Simulation summary

1. Br adatom on clean W(110), surface coverage 0.88 /nm²: RPBE shortest bond from adsorbate Br to surface W 2.67 Å